compound & space group & case & theory & result \\
\hline
FeGeSc & P4/nmm & iron-site cobalt (Co_{Fe}), sublattice concentration 1/8 & HSE12 & density of states within about 0.4 eV of the Fermi level 0.249 states/eV per atom; spin polarisation near the Fermi level -43.57 %; net spin moment of the cell 21.31 μB; largest spin moment on one atom 3.103 μB \\
AlBaZn2 & R3m & - & vdW-DF-cx & volume 24.1 Å³/atom \\
O3SrTc & Imma & neutral hydrogen at an interstitial site (H_{i}), supercell of 30 atoms & r2SCAN & largest shift of a host atom 0.541 Å \\
(1 0 0)-oriented Ca2CrN3 surface & P-1 & 14.1 Å thin film & TASK & calculated band gap 0.99 eV \\